Crystal	Symmetry	Theory	Result
Y2RuPd3Si4	P-4m2	DFT (r2SCAN)	modulus of rigidity 78.2 GPa; modulus of elasticity in tension 200 GPa; transverse contraction ratio 0.28; density 7.06 g/cm3; modulus of hydrostatic compression 151 GPa; universal elastic anisotropy (AU) 0.05
6H-RbMgCl3	P6_3/mmc	r2SCAN+rVV10	nearest-neighbour Mg–Cl distance 2.46 Å; nearest-neighbour Rb–Cl distance 3.52 Å
gamma-MnS	P6_3mc	hybrid DFT (HSE06)	theoretical band gap 3.93 eV
Na2Ga2O3	C2/m	DFT (r2SCAN)	hole effective mass at 2° from the normal to the ab plane 0.62 m_0; hole effective mass at 2 degrees from the crystallographic a direction 10 m_0; hole effective mass along [010] 30 m_0
C12H16Cl4N2Pd	C2/m	r2SCAN+SOC	r2SCAN+SOC band gap 2.07 eV
Cs3Er2YS6	C2/m	r2SCAN+rVV10 shifted to the HSE06 gap	refractive index n for 589 nm light polarised normal to (001) 2.23; refractive index n along [010] at λ = 589 nm 2.29; index of refraction along a at a wavelength of 589 nm 2.29
CoIr4Ga3	I4/mmm	DFT (r2SCAN)	d ln μ/d ln V of the magnetic moment μ 0.47; modulus of hydrostatic compression 249 GPa
BaAgAuSiTe4	C2	r2SCAN+rVV10	effective electron mass at 13° to the a* axis 0.36 m_0; electron effective mass me* along the b direction 0.44 m_0; electron m* at 13° relative to the c axis 0.64 m_0
CaCu2SnS4	I-42m	DFT (r2SCAN)	ab-plane effective electron mass 0.30 m_0; electron m* (∥ c) 0.22 m_0
Au5GaSn4	P1	DFT (r2SCAN)	mean Bader effective charge QB of Au -0.69 e; mean Bader effective charge QB of Ga 0.64 e; mean Bader effective charge QB of Sn 0.70 e
Sr6PuO8	Fm-3m	r2SCAN+U	average QTAIM atomic volume of Sr 17.6 Å³; average QTAIM atomic volume of Pu 16.0 Å³; average QTAIM atomic volume of O 18.2 Å³
Sr3O2(SO4)	Cmc2_1	r2SCAN+SOC	r2SCAN+SOC band gap 3.00 eV